First-principles data

compound  space group  system  functional  remark  result
β-Ga2O3  -  Na-for-Ga substitution, octahedral Ga site, neutral charge state, defect concentration 1 × 10²⁰ cm⁻³, directionally averaged  HSE06 (partly with r2SCAN force constants) + T-matrix and Boltzmann transport  the same calculation in r2SCAN missed its lab check; rough, as an atom is too loosely held to be harmonic  200 K lattice thermal conductivity 13.5 W m-1 K-1; 400 K lattice thermal conductivity 7.99 W m-1 K-1; 600 K lattice thermal conductivity 5.84 W m-1 K-1
solid Fe(C12H28N2)Cl2 (C12H28N2 has SMILES CN(CCN(C)C(C)(C)C)C(C)(C)C)  -  molecular crystal, space group C2/c, 2 formula units per primitive cell  r2SCAN+rVV10//rev-vdW-DF2  the same calculation in rev-vdW-DF2 missed its lab check on differences between like compounds  vibrationless sublimation energy Δ_subE at 0 K 150.7 kJ/mol; heat of sublimation at 298 K (approximated as static energy − 2RT) 145.8 kJ/mol
Rh  #225  atomic C adsorbate on the (111)-oriented surface, unreconstructed (332) vicinal face with 12.3 Å terraces, close-packed B ledges (triangular microfacets) decorated with one carbon atom per 8.0 Å, each in an fcc hollow and attached to 2 edge-row and 1 terrace Rh  PBEsol  -  height h above the ideal (unrelaxed) step edge 0.98 Å; lateral offset from the unrelaxed step edge toward the lower terrace -0.73 Å; shortest C-Rh interatomic distance 1.87 Å
the first transition state in the aqueous cleavage of the Si-Si bond of SiH3-SiH3 (a cluster model of silicon) by HF2⁻  -  no further explicit waters, etchant at 1 mol/L, associative path; at this point: Si-F forms  B3LYP-D4/C-PCM  -  Si(central)–Si(leaving) bond length 2.349 Å; imaginary frequency magnitude 189 cm-1; forming Si–F bond distance 1.800 Å; angle θ between the incipient bond and the bond to the leaving group (LG) 94 deg
HfO4Zr  #7  Mg–H complex (Mg_Hf–H_i), spin state with total moment 1 μB for defect charge 0 and 0 μB for defect charge -1, metastable form of the defect at charge 0  HISS  one charge is never the lowest (negative U); such values missed their lab check  relaxation energy in charge state 0, from the equilibrium geometry of charge state -1 1.25 eV; Huang–Rhys factor in charge state 0, starting from the geometry of charge state -1 35; effective vibrational quantum ħΩ at charge 0 along the generalized coordinate Q between charge states 0 and -1 30 meV; relaxation energy in charge state -1, from the equilibrium geometry of charge state 0 1.91 eV; Huang–Rhys factor in charge state -1, starting from the geometry of charge state 0 54; effective vibrational quantum ħΩ at charge -1 along the generalized coordinate Q between charge states 0 and -1 32 meV
In-Ga-Zn oxide (amorphous, 1:1:2 metal atomic ratio)  -  In atom (neighbours O at 2.06, 2.12, 2.14 and 2.37 Å; nearest metal Zn at 2.80 Å; 1.93 Å from the defect) with the most spin in its sphere at an O vacancy with one H 3.1 Å away (charge 0; as H on metal; the missing O was bonded to 2 Ga and 1 Zn; the metals nearest to the vacant site are In at 1.9 Å, Zn at 2.2 Å, Ga at 2.7 Å, In at 3.0 Å and Ga at 3.1 Å)  r²SCAN  not checked against measurements; a learned potential made the glass; it may ionize in a larger cell; this method's Ga and In couplings were 30 to 70% too small in two measured radicals; the isotropic part lacks core polarization; this form is never the stable one in HSE06  isotropic hyperfine constant A_iso of ¹¹⁵In 4017 MHz; smallest-magnitude principal value of the ¹¹⁵In hyperfine tensor 3939 MHz; middle eigenvalue of the In-115 hyperfine matrix (ordered by magnitude) 3945 MHz; ¹¹⁵In hyperfine interaction along the principal axis of strongest coupling 4168 MHz
MgSe4Zn3  #215  Pt at an interstitial site, ordered alloy, chemical potentials referenced to the elemental phases  rev-vdW-DF2 with HSE06 band edges  a lower state may be missing; not checked against measurements  defect formation energy E^f for a mid-gap Fermi level 2.08 eV; thermodynamically stable charge state at E_F = E_VBM + E_g/2 0.00 e
H transfer to the surface (AlH(CH3)2* → Al(CH3)2* + H*) on the Al-terminated Al3Ta(110) slab with a preadsorbed Cl layer of 8.6 atoms nm⁻²  -  simulation cell of 1.4 nm² in the surface plane  harmonic transition-state theory on rev-vdW-DF2  this method missed its lab check on clean surfaces' barriers; the layer has a lower arrangement that the search missed; the surface itself rearranges; counts from the reactant's rearranged layer; may include a further rebuilding of the surface; the barrier may be too low, as DFT didn't follow the whole path  log10 of the probability of reaction per impinging gas molecule at 300 °C, provided the layer does not block it 0.0
reaction Mo(CH3C(O)CC(CH3)O)(acac)* → Mo(acac)* + CH3C(O)CC(CH3)O* on Mo(110) precovered with 11.4 O per nm²  -  1.75 nm² cell, acac: acetylacetonate  harmonic transition-state theory on rev-vdW-DF2  this method missed its lab check on clean surfaces' barriers; the layer has a lower arrangement that the search missed; the layer rearranges into a higher form than its reference, and a lower one may exist; the barrier may be too low, as DFT didn't follow the whole path  log10 of the reverse rate coefficient in s⁻¹ per surface site at 300 °C, for unit coverages of the reacting species -11.8
4H-SiC(0001) with each top Si singly capped by H, 12.2 H per nm² of which are replaced by Br  -  lateral cell area of 0.98 nm²  r2SCAN+rVV10  a rebuilt layer, which a real surface needn't reach; from a provisional projection; on the hexagonally stacked one of this polytype's two terraces  ICOHP_avg,before of retained Si–C back bonds for surface Si that ends up bonded to 1 added Br -7.02 eV; post-modification mean ICOHP of surviving back bonds to C at surface Si bonded to 1 added Br -7.00 eV
decomposition of adsorbed Al(C2H5)Cl to adsorbed AlCl and adsorbed C2H5 on Al/Ru-terminated RuAl(110)  -  -  harmonic transition-state theory on RPBE//rev-vdW-DF2  an earlier saddle may be higher  log10 of the forward rate constant in s⁻¹ at 200 °C 9.2; log10 of the forward rate constant in s⁻¹ at 300 °C 9.8; log10 of the forward rate constant in s⁻¹ at 400 °C 10.2; log10 of the reverse rate coefficient in s⁻¹ per surface site at 300 °C, for unit coverages of the reacting species 8.6
Zr–O bond cleavage in Zr(OH)3-OZr(OH)3 (a cluster model of ZrO2) by HF together with H3O⁺ in aqueous solution  -  3 additional explicit water molecules, 1 M preassociated etchant, incoming ligand binds to the metal first  r2SCAN-D4/SMD//B3LYP-D4  this method missed its lab check; includes the metal's uptake of water; the metal may hold too few waters; forms with a further bridge, which can be much lower, were left out  ΔG of the first intermediate (bond unbroken, new non-aqua ligand on the metal) vs. separated reactants at 25 °C -161.1 kJ/mol; ΔG(separated reactants → TS2) at 25 °C with 2 H transfers in TS2 -128.1 kJ/mol; G(INT2) − G(separated reactants) at 25 °C (bond intact, new non-aqua ligand on the metal) -162.3 kJ/mol; relative Gibbs energy of TS3 (Zr-O scission, 25 °C, separated reactants = 0) -117.6 kJ/mol